{"formula": "one F atom replacing one O atom in amorphous Ga-Zn oxide (Ga:Zn atomic ratio 5:1)", "case": "at an O site originally bonded to Ga at 1.84 Å, Ga at 1.92 Å, Ga at 1.96 Å, Fermi level at the conduction band minimum, against ½F2 and ½O2", "xc": "DFT (r2SCAN)", "remark": "a learned potential made the glass; not checked against measurements; one site in one model", "defect formation energy, q = +1 [eV]": -0.13, "defect formation energy, q = -1 [eV]": 1.14}
{"formula": "gas-phase dissociative electron attachment e⁻ + GeHMe2 → GeHMe⁻ + CH3", "xc": "r²SCAN-D4//ωB97X-D3(BJ)", "remark": "not checked against measurements", "reaction threshold energy from thermochemistry at 0 K [eV]": 1.18}
{"formula": "vapor-phase ligand metathesis of Co(CH2CHCH2)(CO)3 with Zn(C2H5)2 giving Co(C2H5)(CO)3 and Zn(CH2CHCH2)(C2H5)", "xc": "PBE0-D3(BJ)//ωB97X-D3(BJ)", "remark": "not checked against measurements", "ΔHr(T = 298 K) [kJ mol⁻¹]": 78.1}
{"formula": "bare Ir(111)", "case": "surface Ir atom (bonded to 9 Ir, and to N of the adsorbate; level with the adsorbate-free surface's top heavy atom) beside intact adsorbed pyrrole, coverage 0.98 per nm²", "xc": "r²SCAN+rVV10", "min. Ir-Ir bond distance [Å]": 2.68, "maximum Ir–Ir bond length [Å]": 2.77, "iridium–nitrogen bond distance to the adsorbate [Å]": 2.14}
{"formula": "bare NiAl (110) substrate", "case": "Si atom (in H7NSi3; bonded to 2 H and N, and to Ni of the surface) of reacted trisilylamine (split into H7NSi3 (on Al and Ni) and 2 × H (on Ni)), coverage 1.08 per nm²", "xc": "r²SCAN+rVV10", "remark": "other products may be lower", "d_min(Si–H) [Å]": 1.49, "longest Si–H bond [Å]": 1.50, "length of the Si–N bond [Å]": 1.82, "Si–Ni bond length to the surface [Å]": 2.29, "height above the topmost non-hydrogen atom of the adsorbate-free surface [Å]": 2.1}
{"formula": "gas-phase reaction GeH3(vinyl) → GeH4 + C2H2", "xc": "PBE0-D3(BJ)", "absolute wavenumber of the transition state's imaginary normal mode [cm-1]": 675, "breaking C-H bond length in the transition state [Å]": 1.276, "breaking Ge-C bond length in the transition state [Å]": 2.964, "forming Ge-H bond length in the transition state [Å]": 1.716}
{"formula": "ideal flat IrAl(110) surface in the CsCl-type phase, free of adsorbates", "case": "primitive surface cell", "xc": "DFT (r2SCAN)", "relaxation of the surface layer spacing d12 (positive if it expands) [%]": 1.2}
{"formula": "gas-phase dissociative electron attachment e⁻ + Hf(EtCp)(NMe2) → Hf(EtCp)⁻ + NMe2", "xc": "B2GP-PLYP-D3(BJ)//ωB97X-D3(BJ)", "remark": "not checked against measurements; a ground state's spin is unsure; spin-contaminated", "reaction threshold energy from thermochemistry at 0 K [eV]": 3.69}
{"formula": "amorphous In-Ga-Zn oxide (In:Ga:Zn = 1:1:2)", "case": "18 In atoms, defect-free, quenched sample 5", "xc": "HSE06 on r²SCAN geometries", "remark": "such values missed their lab check, which had only other elements; a learned potential made the glass", "mean abs(C_Q) of In-115 over all sites [MHz]": 237, "average absolute nuclear quadrupole coupling constant (C_Q) of ¹¹⁵In for the 11 sites with 5-fold oxygen coordination [MHz]": 250, "average absolute nuclear quadrupole coupling constant (C_Q) of ¹¹⁵In for the 6 sites with 6-fold oxygen coordination [MHz]": 232}
{"formula": "amorphous InGaZnO4", "case": "In atom (bonded to 5 O; 3.42 Å from the defect) at an O vacancy (charge +2; the missing O was bonded to 1 In, 1 Ga and 1 Zn; nearest metals Zn at 2.3 Å, In at 2.6 Å, Ga at 2.7 Å, Zn at 3.2 Å and In at 3.4 Å)", "xc": "LAK on r²SCAN geometries", "remark": "such values missed their lab check, which had only other elements; a learned potential made the glass", "C_Q(¹¹⁵In) [MHz]": 237}
{"formula": "SiCl2(a) → SiCl(a) + Cl(a) step on the C49-TiSi2(021) slab terminated by Si (bulk cell with a < c < b)", "xc": "r²SCAN+rVV10//rev-vdW-DF2", "remark": "the same calculation in rev-vdW-DF2 missed its lab check", "forward barrier Ea,fwd, referenced to the adsorbed reactant [eV]": 0.60, "transition-state level on the energy profile, with the gas-phase reactant as zero [eV]": -1.93}
{"formula": "CaRh2P2", "sg": "I4/mmm", "case": "r2SCAN structure", "xc": "HSE06 + Boltzmann transport with a constant mean free path", "remark": "not checked against measurements", "orbital magnetoresistance with the field perpendicular to the current (three-axis average, field × mean free path = 100 T nm) [%]": 1.6, "orbital magnetoresistance with the field perpendicular to the current (three-axis average, field × mean free path = 1000 T nm) [%]": 61, "orbital contribution to the longitudinal magnetoresistance at Bλ = 100 T nm, averaged over x, y and z [%]": 0.44, "orbital contribution to the longitudinal magnetoresistance at Bλ = 1000 T nm, averaged over x, y and z [%]": 9.5}